Calculated properties

According to HSE06, PbSnSeTe (space group P63mc) has a calculated smallest direct gap of 1.196 eV and a hole mass (harmonic mean over directions) of 0.366 m_e. In experiments on unstrained ZnS (β, F-43m), the band gap is 3.54 eV (300 K). At the HSE06 level, the zinc sulfide ZnS (space group P6₃mc) (+1.2% axial strain in the [112̄0] direction) shows a calculated smallest direct gap of 3.352 eV. At the GLLB-SC level, the ruthenium oxide RuO₄ (space group C2/c) (+0.75% axial strain in the [100] direction) shows a calculated smallest direct gap of 3.894 eV. When unstrained AlLaO3 (perovskite, R-3c) is measured, the band gap is 5.6 eV. According to CAM-B3LYP, rhombohedral perovskite AlLaO₃ (+2% equibiaxial strain in (101̄0), other strain components zero) has a calculated smallest direct gap of 8.773 eV.